{"formula": "ZnTe", "sg": "F-43m", "case": "O on Te's site, neutral, O relaxed off the site, 1e20 defects/cm³, 300 K, relaxation-time approximation", "xc": "r2SCAN + T-matrix and Boltzmann transport", "remark": "this method missed its lab check", "frequency below which phonons contribute 50% of κL [THz]": 0.89, "phonon mean free path (MFP) at which cumulative κ reaches 50% of the total [nm]": 170}